Calculated properties

According to r2SCAN meta-GGA, a two-dimensional crystal of AmOBr (remark: doubtful; without LO-TO splitting) has a maximum zone-center phonon frequency (no LO-TO splitting) of 452 cm-1. At the HSE06 hybrid DFT level, Hf2Al (space group I4/mmm, no. 139) (remark: without LO-TO splitting) shows a maximum zone-center phonon frequency (no LO-TO splitting) of 267 cm-1. According to DFT (PBEsol), ScAlO3 (space group R-3) (remark: without LO-TO splitting) has a maximum zone-center phonon frequency (no LO-TO splitting) of 724 cm-1. According to GFN1-xTB (tight binding), Pb5SnTe6 (space group C2/m) (remark: without LO-TO splitting) has a maximum zone-center phonon frequency (no LO-TO splitting) of 171 cm-1.